Calculated properties

Al2Mo3Ti3C4 (P-3m1, trigonal) by PBE -> enthalpy of formation -0.56 eV/atom
Sn2BaO3 (P4/nmm, tetragonal) by LDA (remark: doubtful: it includes the strain energy of another functional's geometry) -> enthalpy of formation -1.75 eV/atom